Calculated properties

compound & symmetry & system & method & remark & result \\
\hline
Al$_{3}$P$_{2}$Sb & No. 156 & - & TASK & - & theoretical widest gap near the Fermi level 1.020 eV; theoretical gap between filled and empty levels 1.020 eV \\
W$_{4}$Mn$_{3}$Cr$_{5}$Ge$_{2}$Si$_{2}$ & No. 42 & - & DFT-r2SCAN & - & volume 13.3 Å³ per atom \\
Sr$_{3}$SiO$_{5}$ & No. 130 & Rb dopant on a Sr site (Rb$_{\mathrm{Sr}}$) (6-fold site), 1 in 12 & DFT-PBEsol & - & largest spin moment on one atom 0.294 μB \\
ScZrRh2 & Fm-3m & In substituting for Zr, 1 in 8 & r2SCAN+D3(BJ)-ATM+SOC & - & substitution energy 0.07 eV \\
Ag$_{7}$Al$_{3}$ & No. 25 & (110) slab, 7.1 Å film & DFT-PBEsol & doubtful & density of states within about 0.2 eV of the Fermi level 0.428 states/eV per atom \\
Pd$_{8}$AuZn$_{2}$ & No. 12 & (001) slab, 17.8 Å film & HSE12 & - & work function 4.63 eV \\
K$_{3}$ZrNb$_{2}$O$_{9}$ & No. 164 & neutral interstitial Zr (Zr$_{\mathrm{i}}$), 30-atom cell, from the pure elements & DFT-PBEsol & - & formation energy -3.11 eV \\
Hf4In2BN & P-3m1 & - & DFT-PBEsol & - & formation energy -0.79 eV per atom \\
SrAuP & P-6m2 & (11-20) surface, 4.3 Å film & DFT-r2SCAN & - & electron affinity 2.66 eV \\
Hf$_{4}$SbAs$_{2}$P & No. 187 & - & DFT-r2SCAN & - & lattice constant a 3.804 Å; lattice constant c 12.94 Å \\
half-Heusler NaCdAs & - & (110) slab, 9.2 Å film & DFT-r2SCAN & - & mean distance to the nearest neighbour 2.761 Å; distance between the film's outermost nuclei 7.727 Å; shortest distance between two atoms 2.679 Å \\
Nb$_{2}$CSe$_{2}$ & No. 164 & 2D form, 1 layer & GAM & doubtful: it includes the strain energy of another functional's geometry & formation energy -0.33 eV per atom \\
TiV$_{6}$Mo$_{5}$ & - & (010)-oriented film, about 13 Å thick ({110} on the underlying cubic axes) & DFT (LDA) & - & work function 4.59 eV \\
Ca$_{2}$Zr$_{3}$O$_{8}$ & No. 12 & (100) slab, 5.2 Å film & rigid-ion Morse (force field) & - & surface energy 0.70 J/m² \\
ZnVO3 & Pnma & (100) surface, 10.2 Å film & DFT-HSE06 & - & electron affinity 5.16 eV \\
Pd$_{5}$Au$_{2}$Zn$_{2}$ & No. 12 & (010) slab, 7.9 Å film & DFT-PBEsol & - & work function 5.01 eV \\
Ba$_{5}$Al$_{5}$Si & No. 187 & - & OFR2 & doubtful & density of states within about 0.4 eV of the Fermi level 0.447 states/eV per atom \\
MgLaCuP$_{2}$ & No. 156 & - & DFT-HSE06 & - & theoretical widest gap near the Fermi level 1.062 eV; theoretical gap between filled and empty levels 1.062 eV \\
Cu$_{2}$MoTe$_{4}$ & No. 82 & neutral Cu vacancy defect (Vac$_{\mathrm{Cu}}$), 35-atom cell, from the pure elements & rVV10 & doubtful & formation energy 0.75 eV \\
FeCo$_{4}$Ni$_{8}$ & No. 12 & (100) slab, 7.8 Å film & DFT-HSE06 & - & magnetic moment 1.39 μB per atom \\
Hf2Zr2Se5Te3 & P3m1 & neutral Hf-on-Zr antisite (site 1 of 2), 36-atom cell & HSE06+D3(BJ) & - & density of states within about 0.4 eV of the Fermi level 0.114 states/eV per atom \\
CaBi$_{2}$O$_{4}$ & No. 12 & - & DFT-HSE06 & - & formation energy -1.67 eV per atom \\
BaCa4Mg & P4/mmm & Pb substituting for Mg, 1 in 4 & DFT-r2SCAN & - & lattice constant a 4.066 Å; lattice constant c 15.39 Å; mean distance from the doped site to its 8 nearest neighbours 3.386 Å; change in volume per atom -0.736 % \\
MnPd14Ag & P4/mmm & neutral Pd vacancy (site 1 of 5), 32-atom cell, from the pure elements & PET-OMat-S (machine-learned potential) & - & formation energy 1.17 eV \\